First-principles data

* Al(acac)3 on clean Cu(111), undissociated, 0.67 molecules/nm²: r2SCAN+rVV10 closest bonding distance of adsorbate O to surface Cu 2.37 angstrom, maximum adsorption-induced C–O bond length change 0.030 angstrom, maximum adsorption-induced Al–O bond length change 0.018 angstrom, largest change in d(C–C) from the free to the adsorbed molecule 0.015 angstrom